Calculated properties

Formula & Space group & Method & AFQMC cohesive energy density [eV/Å³] \\
\hline
BeCN2 & Cmc21 & derived from r²SCAN and from AFQMC on cohesion (with the RPA's size correction) & 0.763 \\